Computed values

Nb [Im-3m], Mg migration by the vacancy mechanism, path: the lowest for long-range travel, on Nb's site, paired with a vacancy of Nb by PBEsol (remark: this method makes the host too soft in shear; a rival form or path lies close; this method missed its lab check) -> minimum ∂Em/∂ε_biax over orientations, (110) plane, tensile strain positive -77 meV/%, strain derivative of the migration barrier for biaxial strain in the (110) plane (tensile positive), maximum over orientations 56 meV/%, lower limit over orientations of the slope of hopping barrier versus tensile strain, uniaxial loading along [100] -12 meV/%, max. dE_m/dε over orientations (uniaxial stress ∥ [100], tensile ε > 0) 7 meV/%